Simulation summary

Formula & Space group & Case & Functional & Computed band gap [eV] & measured \\
\hline
Ag$_{2}$PbS$_{2}$Te & Imm2 & - & LDA & 0.00 & - \\
Ta$_{2}$WNb$_{3}$ & Amm2 & - & r2SCAN & 0.00 & - \\
Zr$_{4}$HfRu & P4/mmm & - & r2SCAN+rVV10 & 0.00 & - \\
trigonal BaSi$_{2}$ & P$\bar{3}$m1 & -2.4% axial strain in the [0001] direction & r2SCAN & 0.00 & unstrained BaSi2 (orthorhombic): band gap = 1.3 eV (polycrystal, resistivity vs temperature) \\
TiZrSnS6 & Cm & -0.8% biaxial strain in the (001) plane & HSE06+D3(BJ) & 1.00 & - \\
Ta$_{4}$C$_{3}$Si & Pmm2 & - & HSE06 & 0.00 & - \\
MgCN$_{2}$ & P6$_{3}$/mmc & - & GW (G₀W₀@PBEsol) & 6.11 & - \\
ordered Mg$_{0.25}$Zn$_{0.75}$Se & Amm2 & - & HSE12s & 2.84 & - \\